According to PBE0-D3(BJ)//ωB97X-D3(BJ), the gas-phase ion-pair formation e⁻ + B(OMe) → B⁺ + OCH3⁻ + e⁻ (remark: not checked against measurements) has a thermochemical threshold energy at 0 K of 13.37 eV.
According to r2SCAN+rVV10, rutile TiO2 with 1 Sc for Ti and 1 V for Ti in 8 formula units (lowest arrangement found, stress-free, space group P1, the ideal rutile cell's axes a ≤ b) (remark: not checked against measurements; undoped rutile TiO2 comes out much too soft; includes local shifts around the defects) has a mean polar displacement of Ti along a of 0.009 Å, a mean polar displacement of Ti along b of 0.037 Å and a mean polar displacement of Ti along c of 0.015 Å.
At the ωB97X-D3(BJ) level, gaseous Hf(MeCp)Me(OMe)⁺ (singlet, cation of: methoxo(methyl)(methylcyclopentadienyl)hafnium) shows a Hirshfeld charge on the Hf atom of 0.96 e, a Hirshfeld charge on the methylcyclopentadienyl ligand of 0.25 e, a Hirshfeld charge on the methyl ligand of -0.13 e and a Hirshfeld charge on the methoxo ligand of -0.08 e.
At the rev-vdW-DF2 level, an ordered monolayer of the thiol C12H23F3S (R-SH → RS* + ½ H2, R = 12,12,12-trifluorododecyl) on bare Mo(110) surface (remark: not checked against measurements; a small difference, which magnifies errors) shows a reaction energy per added molecule (on going from 3.58 to 4.09 per nm², negative if favourable) of -3.4 eV and a reaction energy per added molecule (on going from 4.09 to 4.77 per nm², negative if favourable) of -2.8 eV.
According to ωB97M-V//ωB97X-D3(BJ), the gas-phase dissociation SiClI2⁺ → SiClI⁺ + I (remark: not checked against measurements) has a dissociation energy at 0 K of 3.06 eV.
At the DFT-r2SCAN level, a Ga atom (with a share of the trapped electrons; neighbours O at 1.96, 2.05 and 2.11 Å; nearest metal Zn at 2.54 Å; 3.35 Å from the defect) at an O vacancy (charge 0; the missing O was bonded to 2 Ga and 1 Zn; nearest metals Ga at 1.1 Å, Zn at 2.1 Å, Ga at 2.8 Å, Ga at 3.0 Å and Ga at 3.2 Å) in amorphous form of InGaZnO4 (remark: a learned potential made the glass) shows a gain of s electrons in the atom's sphere (relative to the same atom without the defect) of 0.27.
According to r2SCAN+rVV10 + harmonic transition-state theory on rescaled rev-vdW-DF2 geometries and vibrations, outward diffusion of O at the Rh(111) surface (the most weakly bound atom of an adsorbed layer of 10.6 O atoms/nm² (6 per cell), with the others left on the surface, from its most stable site up to 2.15 Å deep to that on the surface) (remark: not checked against measurements; the slab may have a lower magnetic state; the saddle leads to a state with a displaced host atom) has a log10 of the rate constant in s⁻¹ (200 °C) of 7.9, a log10 of the rate constant in s⁻¹ (300 °C) of 8.9 and a log10 of the rate constant in s⁻¹ (400 °C) of 9.6.
At the DFT-r2SCAN level, a Zn atom (with a share of the trapped electrons; neighbours O at 1.97, 2.00 and 2.01 Å; nearest metal In at 2.53 Å; 2.34 Å from the defect) at an O vacancy holding one H (charge -1; as H on metal; the missing O was bonded to 1 In, 1 Ga and 2 Zn; nearest metals Zn at 2.1 Å, In at 2.3 Å, Zn at 2.3 Å, Ga at 2.5 Å and Ga at 3.4 Å) in amorphous mixed oxide of indium, gallium and zinc in the atomic proportions 1:1:2 (remark: such values missed their lab check; a learned potential made the glass; metals trap two of the electrons, and in HSE06 such forms are almost never as stable as charge +1; includes a lasting rearrangement of the glass) shows a quadrupole coupling C_Q of ⁶⁷Zn of 17.8 MHz and a field-gradient asymmetry η of 0.32.